Within RPBE, CuGaO2 [P3m1] is found to have a density of states within about 0.2 eV of the Fermi level of 0.398 states/eV per atom, a mean Fermi velocity of 1.383 10⁵ m/s, a spin polarisation near the Fermi level of -24.27 % and a largest spin moment on one atom of 0.121 μB.

palladium (at 1.5 GPa) was studied in revPBE, where its density of states within about 0.2 eV of the Fermi level equals 2.169 states/eV per atom and its mean Fermi velocity equals 2.892 10⁵ m/s.

Li2CdSnSi2 [No. 160] (on the lattice of Li2CdSnGe2) was studied in PBE, where its density of states within about 0.2 eV of the Fermi level equals 0.176 states/eV per atom.

Within PBE+D3(BJ), AuCuSn2 [No. 58] (-1.5% biaxial strain in the (100) plane) is found to have a density of states within about 0.2 eV of the Fermi level of 0.324 states/eV per atom, an energy relative to the unstrained cell of 4.667 meV/atom and a mean in-plane stress, positive in tension of -2.427 GPa.

AuCu2 [No. 164] was studied in LDA, where its density of states within about 0.2 eV of the Fermi level equals 0.299 states/eV per atom and its mean Fermi velocity equals 10.63 10⁵ m/s.

Lu6AuCd [No. 200] was studied in PBEsol, where its density of states within about 0.2 eV of the Fermi level equals 1.290 states/eV per atom.

Within r²SCAN, B2 AgZn (+2% uniaxial strain along [111], other dimensions held) is found to have a density of states within about 0.2 eV of the Fermi level of 0.238 states/eV per atom, a mean Fermi velocity of 15.09 10⁵ m/s, an energy relative to the unstrained cell of 3.778 meV/atom and a uniaxial stress, positive in tension of 3.728 GPa.

Within r²SCAN, BaCaCr2O6 [No. 123] (remark: not the ground state) is found to have a density of states within about 0.2 eV of the Fermi level of 0.660 states/eV per atom, a spin polarisation near the Fermi level of 100 % and a largest spin moment on one atom of 1.997 μB.